First-principles data

- SnAl2 in Immm, no. 71, ε_biax = -0.8% in the (010) plane: PET-OMAD-S (machine-learned potential) V/N 19.8 Å3/atom
- SbTaSe4 in P-6m2, no. 187: PBE+D3(BJ) a 3.521 Å, unit cell dimension c 13.03 Å, crystal density 7.344 g/cm^3, mean nearest-neighbour distance 2.701 Å, min. Se–1NN distance 2.619 Å, longest Se bond length in the first coordination shell 2.783 Å
- Ruddlesden-Popper Ba2ZrO4 in I4/mmm, no. 139: r2SCAN computed smallest direct gap 3.775 eV
- graphite (C) in P63/mmc, no. 194, ε_biax = +1% in the (0001) plane: LDA total energy per atom referenced to zero strain 6.091 meV per atom, ⟨σ∥⟩ (tension positive) 12.49 GPa